DFT results

According to HSE06, Na2InGaSe4 [I-4] (at 1.5 GPa) has a volume of 27 Å³ per atom. According to PBE0, K2RhO2F [P-3m1] has a volume of 14 Å³ per atom. At the r2SCAN level, MgNiO2 [Pmmm] (-1.5% uniaxial strain along [001]) shows a volume of 9 Å³ per atom. At the SevenNet-l3i5 (machine-learned potential) level, Ta4V3 [P6/mmm] shows a volume of 16 Å³ per atom. At the r2SCAN+SOC level, Pb2CdSnTe4 [P4mm] shows a volume of 33 Å³ per atom. At the r2SCAN level, Mg2HfGeSe6 [R3] shows a volume of 23 Å³ per atom. At the LDA level, TlIn4I2Br3 [Imm2] shows a volume of 35 Å³ per atom. At the rVV10 level, AlSiTe3 [C2/m] (+0.5% biaxial strain in the (001) plane) shows a volume of 30 Å³ per atom.